Calculated properties

## Mn2AlO2F3 (Cm)
r2SCAN+U results
calculated density: 3.96 g/cc
formation energy with respect to competing phases: 69 meV atom⁻¹

## Cu6InP3 (Pmm2)
r2SCAN+rVV10 results
ΔE<sub>f</sub>: -0.11 eV per atom

## Mg<sub>2</sub>NiTi<sub>5</sub>N<sub>8</sub> (C2/m)
r²SCAN results
bulk modulus K: 247 GPa

## Li<sub>2</sub>NiO<sub>2</sub> (Cmc2<sub>1</sub>)
r2SCAN+U results
shear modulus: 67 GPa
tensile modulus: 167 GPa

## Sc<sub>2</sub>Rh<sub>5</sub>AlB<sub>2</sub> (P4/mbm), compare: elements
PBEsol results
PBEsol equilibrium volume: 12.88 A^3/atom
PBEsol formation energy: -0.974 eV per atom

## As<sub>9</sub>F (R3)
r2SCAN+rVV10 results
calculated density: 3.71 g/cc
formation energy with respect to competing phases: 77 meV atom⁻¹
atomisation energy per atom: 3.07 eV per atom

## cubic RbMnF<sub>3</sub>
r2SCAN+U results
mean atomic volume: 15.3 A^3/atom

## L21 ScPd<sub>2</sub>Ga
r²SCAN results
ΔE<sub>f</sub>: -0.88 eV per atom

## Zr<sub>3</sub>Cd<sub>2</sub>B<sub>4</sub> (P-3m1)
r²SCAN results
ΔE<sub>f</sub>: -0.74 eV per atom

## CaLa<sub>2</sub>ZrSe<sub>6</sub> (C2/m)
r²SCAN results
magnetization M: 0.00 Bohr magnetons per atom

## C<sub>5</sub>HB<sub>2</sub>N<sub>2</sub> (R-3m)
diffusion Monte Carlo on cohesion (with LDA's fixed nodes) results
cohesive energy E<sub>coh</sub> from diffusion quantum Monte Carlo: 6.83 eV per atom

## NiPd<sub>2</sub>F<sub>6</sub> (P2<sub>1</sub>/c)
r2SCAN+U results
maximum local moment m<sub>max</sub>: 1.75 Bohr magnetons
net magnetization: 0.00 T
ferromagnetic stabilization energy relative to the lowest competing magnetic order: -69 meV per magnetic atom